Calculations on the band of the O-H stretch of weakly hydrogen-bonded OH bonded to Si (the higher in wavenumber of 2 such; 3 modes per cell) at the reacting site before the step O-H* + SiPh(OMe)3 → O-SiPh(OMe)2* + MeOH on α-cristobalite SiO2(101) with 4.9 single silanols per nm² (1.6 nm² cell) with DFT (PBEsol) yield a bond length averaged over the stretching bonds of 0.979 Å.